First-principles data

NH<sub>2</sub> on the Si/Ti-terminated (0001) surface of Ti<sub>5</sub>Si<sub>3</sub> / RPBE//rev-vdW-DF2 (remark: the same calculation in rev-vdW-DF2 missed its lab check; the program warned about an electronic state) / formation energy w.r.t. NH<sub>3</sub>(g) + H<sub>2</sub>(g) -0.96 eV
gas-phase dissociative electron attachment e⁻ + NbF4(OiPr) → NbF3(OiPr) + F⁻ / PBE0-D3(BJ)//ωB97X-D3(BJ) (remark: not checked against measurements) / thermochemical threshold at 0 K 2.05 eV
amorphous In-Ga mixed oxide with a molar In-to-Ga ratio of 1:1, O atom (bonded to 3 Ga; 3.95 Å from the defect) at interstitial H (charge +1; as a hydroxyl; nearest metals Ga at 2.4 Å, Ga at 2.4 Å, In at 2.8 Å, In at 2.9 Å and Ga at 3.0 Å) / r²SCAN (remark: such values missed their lab check; a learned potential made the glass; includes a lasting rearrangement of the glass) / nuclear quadrupole coupling constant C_Q of ¹⁷O 5.04 MHz / quadrupolar asymmetry 0.33
reaction Pt(CH3)2(CO)2* → Pt(CH3)(CO)2* + CH3* on Si-terminated PtSi(011) (axes b < a < c) precovered with 5.7 Cl per nm², lateral cell area: 1.58 nm² / rev-vdW-DF2 (remark: this method missed its lab check on clean surfaces' barriers; it binds differently on the clean surface) / change in apparent activation energy relative to the clean surface, both measured from the gas phase 2.48 eV
Nb in place of one Ti atom 3.1 Å below the Si/Ti-terminated TiSi(210) surface, axes b < c < a / rev-vdW-DF2 / height h of Nb above the top atoms of the bare surface -3.14 angstrom / distance of Nb from the ideal lattice position 0.01 angstrom / d<sub>min</sub>(Nb–Si) 2.60 angstrom / d<sub>min</sub>(Nb–Ti) 2.97 angstrom / Bader charge of the niobium atom 0.69 e / greatest distance moved by a host atom 0.05 angstrom
a-In–Ga–Zn–O with cation ratio In:Ga:Zn = 1:4:1, Zn atom (bonded to 4 O at 1.97 to 2.04 Å), defect-free, melt-quenched sample 6 / LAK on r²SCAN geometries (remark: such values missed their lab check; a learned potential made the glass) / QCC C_Q for Zn-67 31.1 MHz
oxygen vacancy, low-density amorphous InGaZnO<sub>4</sub>, 4.75 g/cc, averaged over 3 O sites, each coordinated by 3 In / HSE (remark: a learned potential made the glass; not checked against measurements; the RPA puts such levels lower in energy) / (2+/0) charge transition level below the CBM 0.42 eV
4H-silicon carbide, defect pair of a titanium-on-silicon substitution and a magnesium-on-silicon substitution (TiSi–MgSi), lowest formation energy configuration for each q / r²SCAN (remark: not checked against measurements) / (-/2-) charge transition level above the VBM 0.87 eV / pressure coefficient of the (-1/-2) charge transition level with respect to the valence band edge 2 meV/GPa / pressure coefficient of the (-1/-2) transition level relative to the conduction band, as depth below the CBM 0 meV/GPa
bare MgO(100), ligand transfer O* + SOF2 → O-SOF* + F*, which hands F to a top Mg atom (originally bonded to 5 O), 1.41 nm² cell / RPBE//r²SCAN+rVV10 (remark: not checked against measurements; its electronic state is in doubt; other bonds change too; the saddle may be that of another motion) / barrier height for the reverse reaction 0.90 eV
glassy GeS<sub>2</sub>, reaction S-S + NH3 → S-NH2 + H-S of one molecule with one S-S bond, at one 2.06 Å bond picked as typical, with the attacked S bonded to 2 S, and the leaving S to 1 S and 1 Ge at an angle of 96° to the bond / transition-state theory on r²SCAN+rVV10 (remark: not checked against measurements; a learned potential made the glass; no tunnelling or back reaction) / log10 of the attempt frequency in s⁻¹ at 900 °C, including the zero-point energy factor 12.0
interstitial Ir atom in organosilicate glass (SiCOH) with 25% CH<sub>2</sub> bridges, in the 0 charge state, mean over the most stable site of each cell / PBEsol on r²SCAN geometries (remark: not checked against measurements; the glass is a bond-switching model) / solution energy referenced to bulk Ir 3.99 eV / solution energy relative to a free Ir atom -4.39 eV
Si (silicon), defect pair of fluorine in an interstitial position and a substitutional arsenic impurity (F<sub>i</sub>–As<sub>Si</sub>), M<sub>tot</sub> = 0 μ_B at q = +2, M<sub>tot</sub> = 1 μ_B at q = +1 / DD-r²SCAN (remark: one charge is never the lowest (negative U); the pair isn't bound at some charges) / (2+/+) charge transition level above the VBM 0.64 eV / (2+/+) charge transition level below the CBM 0.51 eV
elementary step ZnI<sub>2</sub>* + * → ZnI* + I* on Mo(110) / harmonic transition-state theory on rev-vdW-DF2 (remark: this method missed its lab check on barriers; a bond is so stretched that an adsorbate may be little more than its pieces) / decadic logarithm of the forward rate coefficient in s⁻¹ at 200 °C 11.8 / decadic logarithm of the forward rate coefficient in s⁻¹ at 300 °C 11.9 / decadic logarithm of the forward rate coefficient in s⁻¹ at 400 °C 11.9 / log10 of the backward rate constant in site⁻¹ s⁻¹ at 300 °C and unit coverages 8.4
Si<sub>0.5</sub>Ge<sub>0.5</sub> (100) (2×1) dimer-reconstructed surface, one H per dimer atom, with 6.5 extra O/nm², recoil ejection of SiH from the surface, one run with SiH recoiling as a unit at an initial 19.42 eV along the outward normal, bound to the surface by 3 Si–O bonds, its Si starting 1.21 Å below the uppermost atom, 1.22 nm² supercell at 0 K / r²SCAN molecular dynamics / θ of ejected SiHO (from the normal, on clearing the surface) 42 deg / translational kinetic energy of SiHO parallel to the surface at the moment of escape 0.75 eV / internal kinetic energy E<sub>kin</sub>,int of SiHO on clearing the surface 2.20 eV / kinetic energy of the substrate when the SiHO group clears the surface 4.13 eV / displacement of the most displaced slab atom as the departing SiHO clears the surface 2.84 angstrom
reaction Ru(cod)(CO)3* → Ru(cod)(CO)2* + CO* on Ru(0001) precovered with 1.3 cod per nm², 1.59 nm² cell, cod: 1,5-cyclooctadiene / r²SCAN+rVV10//rev-vdW-DF2 (remark: the same calculation in rev-vdW-DF2 missed its lab check on clean surfaces' barriers; no saddle, as the path falls straight to the products) / energy of the highest point on the proposed path relative to the gas-phase reactant -4.75 eV
amorphous In-Zn mixed oxide with a molar In-to-Zn ratio of 5:1, In atom (bonded to 6 O; 3.60 Å from the defect) at an O vacancy (charge +2; the missing O was bonded to 3 In; nearest metals In at 2.3 Å, In at 2.5 Å, In at 3.2 Å, In at 3.6 Å and In at 3.7 Å) / r²SCAN (remark: such values missed their lab check, which had only other elements; a learned potential made the glass; includes a lasting rearrangement of the glass) / quadrupole coupling constant C_Q of ¹¹⁵In 138 MHz / quadrupolar asymmetry 0.65
the gas-phase abstraction Ni(tmeda)Cl2 + O → Ni(CH3N(CH2)CH2CH2N(CH3)CH3)Cl2 + OH, tmeda: tetramethylethylenediamine / ωB97X-D3(BJ) (remark: spin-contaminated) / partial atomic charge (Hirshfeld) on Ni in product 1 0.20 e
amorphous As2Se3, reaction Se-Se + HF → Se-F + H-Se of one molecule with one Se-Se bond, at one 2.35 Å bond picked for a low transition state, for a low product and as typical, with the attacked Se bonded to 1 Se and 1 As, and the leaving Se to 1 Se and 1 As at an angle of 101° to the bond, before the molecule comes / r²SCAN+rVV10 (remark: a learned potential made the glass) / net Bader charge of the selenium atom under attack -0.19 e / AIM charge on the departing selenium atom -0.14 e
β-Si<sub>3</sub>N<sub>4</sub>(0001) functionalized with NH<sub>2</sub> at 6.0/nm² and NH at 6.0/nm², band of the wag of NH2 bonded to Hf and Si (mixed with the twist of NH2 bonded to Hf and Si; the 2nd highest in wavenumber of 4 such; one mode per cell) at the reacting site after the step N-H* + HfBr4 → N-HfBr3* + HBr, A<sub>cell</sub> = 1.5 nm² / r²SCAN+rVV10 (remark: such values missed their lab check in r2SCAN+rVV10; the product may have lower forms) / harmonic vibrational frequency 1037 cm⁻¹
CH<sub>3</sub>O adsorbed on the (111) face of rhodium after preadsorption of 1.9 C5H4CH3 groups per nm², lateral cell area: 1.57 nm² / optB88-vdW//rev-vdW-DF2 (remark: the same calculation in rev-vdW-DF2 missed its lab check on clean surfaces; the clean surface's cell may differ in width) / ΔE<sub>ads</sub> relative to the clean surface (positive = weaker adsorption) 0.12 eV
TaSi<sub>2</sub> (tantalum disilicide) (space group P6<sub>2</sub>22, hexagonal), vacancy-mediated bismuth diffusion, substitutional on the Si site, paired with V_Si / PBEsol on r²SCAN geometries (remark: not checked against measurements) / E<sub>b</sub>(solute–vacancy), with E<sub>b</sub> > 0 for attraction 0.96 eV
Mg-for-Hf substitution at the (100)-plane 180° ferroelectric domain wall in o-phase (Pca2_1) Hf<sub>0.5</sub>Zr<sub>0.5</sub>O<sub>2</sub>, opposite tetragonal pattern on the two sides of the wall, polar layers matched, alternating cation layers along c, in the -2 charge state, at (0, 0, 0) of the non-polar parent cell, 51 Å² wall area per defect, oxygen crosses the cation plane during wall motion / r²SCAN on r²SCAN+rVV10 geometries (remark: not checked against measurements; the wall slides freely from some places; uncorrected for its images' field, which can attract the wall) / maximum cumulative energy rise as the domain wall passes the defect, easier direction 0.373 eV / overall energy barrier for the domain wall to pass the defect, harder direction 0.480 eV
m-hafnium oxide, defect pair of lithium in an interstitial position and a lanthanum-on-hafnium substitution (Li<sub>i</sub>–La<sub>Hf</sub>), charge +1, spin 1/2, about C1 symmetry, nucleus: Hf with 7 O at 1.99 to 2.26 Å, 2.23 Å from the atom with the most spin / HSE (remark: the isotropic part lacks core polarization) / ¹⁷⁷Hf Fermi contact hyperfine interaction -20.1 MHz / ¹⁷⁷Hf anisotropic hyperfine parameter b (A∥ = a + 2b) -0.83 MHz
N<sub>2</sub>* → 2 N* on the Al-terminated (100) surface of NiAl / harmonic transition-state theory on rev-vdW-DF2 (remark: this method missed its lab check on barriers) / decadic logarithm of the forward rate coefficient in s⁻¹ at 200 °C 3.9 / decadic logarithm of the forward rate coefficient in s⁻¹ at 300 °C 5.5 / decadic logarithm of the forward rate coefficient in s⁻¹ at 400 °C 6.6 / log10 of the backward rate constant in site⁻¹ s⁻¹ at 300 °C and unit coverages -12.7 / log10 γ at 300 °C, γ = reaction probability per gas-surface collision -2.6
regular O atom (as a self-trapping site) near the interface of amorphous HfO2 on amorphous SiO2, a-HfO<sub>2</sub> side, 4.6 Å from interface 2, site with 2 Hf nearest neighbors / HISS (remark: one site in one model; the defect moves or rebonds away from this site; not converged with the cell's size; the same calculation in HSE06 missed its lab check) / thermodynamic transition level ε(+3/0) relative to the valence band maximum of amorphous HfO<sub>2</sub> 1.32 eV
alpha-quartz SiO2 (space group P3221), N on O's site next to interstitial Li, charge -1, spin 1/2, about C1 symmetry, nucleus: O with 2 Si at 1.60 to 1.66 Å, 1.66 Å from the atom with the most spin / r²SCAN on HSE06 geometries (remark: this charge is never the stable one; in a test radical the isotropic part was over 25% off the all-electron value) / a<sub>iso</sub>(¹⁷O) -77.5 MHz / ¹⁷O anisotropic hfi parameter (A∥ − a)/2 -3.26 MHz
CdTe (F-43m) with P on 3.12% of the Te sites (4.5×10²⁰ cm⁻³), periodic array of neutral dopants, at the undoped r2SCAN+rVV10 lattice, no spin-orbit coupling / TASK on r²SCAN geometries (remark: not checked against measurements) / distance of E<sub>F</sub> below the VB edge (undoped host, equal number of holes, jellium countercharge) 0.127 eV
the reaction HCN* → CH* + N* on Si-terminated tetragonal WSi2(112) precovered with 12.1 N per nm², 1.24 nm² cell / harmonic transition-state theory on r²SCAN+rVV10//rev-vdW-DF2 (remark: the same calculation in rev-vdW-DF2 missed its lab check on clean surfaces' barriers; the layer has a lower arrangement that the search missed; the barrier may be too high, as the path starts above the reactants' lowest state; the saddle has no imaginary mode on a rigid slab; the surface itself rearranges; counts from the reactant's rearranged layer; the top may be too high, as its layer is in a higher form than the reactant's; may include a further rebuilding of the surface; a lower path, on which other bonds change too, may exist; the barrier may be too low, as DFT didn't follow the whole path; any barrier to entering the layer is left out) / log10 γ (reaction probability per gas-phase collision with the surface, no blocking by the layer, 300 °C) -0.3
cassiterite (tin dioxide), interstitial zirconium diffusion, path: the lowest for long-range travel along one line, charge +4 / r²SCAN (remark: not checked against measurements) / barrier height for migration 1.29 eV / migration volume (positive if pressure raises the barrier) 1.6 Å^3 / dE_m/dε for in-plane biaxial strain, (001) plane (ε > 0 in tension) -136 meV/% / strain derivative of the migration barrier for uniaxial stress along [100] (tensile strain positive) -27 meV/%
bare θ-TaN(0001), ending in Ta, C atom (in C3H7O; bonded to 3 H and C; one of 2 alike) of reacted iPrOH (split into C3H7O (on Ta) and H (on Ta)), adsorbed at an areal density of 1.12/nm² / RPBE ΔSCF on r²SCAN+rVV10 geometries (remark: not checked against measurements; the surface is metastable, as it has a lower form; other products may be lower) / core-level C 1s binding-energy shift (relative to C bonded to 3 H and C in gaseous iPrOH, a mean over 2 such atoms, after adding the adsorbate-free surface's work function) -0.83 eV
InP (space group F-43m), In vacancy at the In core of the perfect 60° dislocation, Burgers vector 1/2⟨110⟩, line along ⟨110⟩, glide plane (111), core structure: glide set, with a 5/7 ring and a single period, one defect per 16.7 Å of line / dielectric-dependent r²SCAN hybrid on r²SCAN geometries (remark: the same calculation in r2SCAN missed its lab check in Si; includes the potential of a charged line, which depends on the cell; a neighbour fills the vacancy at the core or in the bulk) / defect–dislocation interaction energy at E<sub>F</sub> = E<sub>g</sub>/2 above the VBM, attraction counted as positive, charge -1 at the core and +1 in bulk 2.18 eV
substitutional Zr on the Al site at the Σ3 (111)[1-10] symmetric tilt grain boundary of CsCl-type IrAl, 1 solute atom per 0.62 nm² / r²SCAN (remark: not checked against measurements) / E<sub>seg</sub>,min (from a substitutional site in bulk IrAl, negative if bound) -2.49 eV